Crystal; Space group; Case; Method; Remark; Result; lab value
pyroxene CaCoGe2O6; -; -; r2SCAN+U; -; "Ge a-axis RMS displacement at 298 K 0.064 Å; Ge rms displacement from equilibrium along b, ⟨u_b²⟩^(1/2), at 298 K 0.073 Å; u_rms of Ge along c at 298 K 0.068 Å; O a-axis RMS displacement at 298 K 0.084 Å; O rms displacement from equilibrium along b, ⟨u_b²⟩^(1/2), at 298 K 0.091 Å; u_rms of O along c at 298 K 0.085 Å"; -
tetragonal CuFeO3SSr2; P4/nmm, no. 129; at 300 kelvin; r2SCAN meta-GGA; -; "lattice component of thermal conductivity (κl) 2.5 W/(m·K); kL (no isotope scattering) 2.5 W/(m·K); lattice thermal conductivity at a grain size of 100 nm 2.0 W/(m·K); lattice thermal diffusivity (D_lat) 1.0 mm²/s; constant-volume heat capacity 2.44 MJ/(m³ K); heat-capacity-weighted anharmonic linewidth (% of frequency) 6.3"; -
orthorhombic CuLaSeSrTe2; Cmcm, no. 63; -; r2SCAN+rVV10; -; "average on-site force constant of Sr 50 N/m; average on-site force constant of La 116 N/m; average on-site force constant of Cu 41 N/m; average on-site force constant of Te 87 N/m; average on-site force constant of Se 87 N/m"; -
Zn2VIO7; Pc; -; r2SCAN meta-GGA; signs depend on the cell's orientation; "SHG tensor component d32 3.57 pm/V; SHG tensor component d11 1.63 pm/V; SHG tensor component d12 -1.38 pm/V; SHG tensor component d13 1.26 pm/V; SHG tensor component d31 0.76 pm/V; SHG tensor component d33 0.23 pm/V"; -
GeAs2; Pbam; -; r2SCAN + SOC; The undoped crystal's own electrons and holes change the coefficient by 10 μV/K or more up to 10¹⁸ per cm³ at 900 K, and the second set's often at heavier doping and lower temperature too. Those values hang on the gap, and on giving electrons and holes the same relaxation time. r2SCAN usually makes a gap too narrow. HSE06 gives these bands a gap of 1.24 eV; "intrinsic Seebeck coefficient along the a axis at 600 K 92 μV/K; intrinsic Seebeck coefficient along the a axis at 900 K 70 μV/K; Sb (undoped, 600 K) -416 μV/K; Sb (undoped, 900 K) -281 μV/K; intrinsic Seebeck coefficient along the c axis at 600 K -652 μV/K; intrinsic Seebeck coefficient along the c axis at 900 K -437 μV/K"; -
AgScF4; P21/c; -; r2SCAN meta-GGA; -; "vibrational Helmholtz free energy at 50 K 43 meV atom⁻¹; vibrational Helmholtz free energy at 100 K 39 meV atom⁻¹; vibrational Helmholtz free energy at 200 K 20 meV atom⁻¹; vibrational Helmholtz free energy at 298 K -7 meV atom⁻¹; vibrational Helmholtz free energy at 600 K -132 meV atom⁻¹; vibrational Helmholtz free energy at 1000 K -355 meV atom⁻¹"; -
LiSr4Tm3Se8; R-3m; -; r2SCAN meta-GGA; -; "resistivity temperature coefficient α at 300 K 0.35 % per K; ρ(77 K) 5.3 uOhm cm; 300 K resistivity of a 8 nm line along the most conductive of the three axes 71 uOhm cm; current-weighted MFP at 300 K 10 nm; Drude scattering time τ at 300 K 15 fs; electronic thermal conductivity from the Wiedemann–Franz law at 300 K 24 W/(m·K)"; -
cubic CoFe4O8Zn; F-43m, no. 216; at 300 kelvin; r2SCAN+U; -; "percentage ratio of third-order to harmonic forces under classical thermal sampling 17; four-phonon scattering as a percentage of all scattering of heat-carrying phonons 5; tunnelling contribution as a percentage of thermal conductivity 3"; -
orthorhombic BiCa4NTe; Cmcm, no. 63; -; r2SCAN+rVV10; without LO-TO splitting; highest-frequency Γ mode without LO–TO splitting 456 cm^-1; -
orthorhombic strontium dialuminate; Pmn2_1, no. 31; -; r2SCAN meta-GGA; -; "high-frequency relative permittivity 2.67; ε_ionic 8.58; index of refraction 1.63; birefringence 0.010; reflectance R (hν < Eg) 0.058; αel 13.6 Å³ per formula unit"; SrAl4O7 (C2/c): refractive index 1.64 (at 589 nm, greatest principal value)
Zn3InAlO6; R3m; holes; r2SCAN + SOC; -; "S (300 K, doping 1e+18 cm⁻³) 628 μV/K; S (300 K, doping 1e+19 cm⁻³) 430 μV/K; S (300 K, doping 1e+20 cm⁻³) 238 μV/K; S (300 K, doping 1e+21 cm⁻³) 61 μV/K"; -
orthorhombic gallium(I) tetrachloroaluminate; Pnna, no. 52; -; HSE06 hybrid DFT; -; "high-frequency relative permittivity 3.15; index of refraction 1.78; birefringence 0.059; reflectance R (hν < Eg) 0.078; αel 15.7 Å³ per formula unit"; -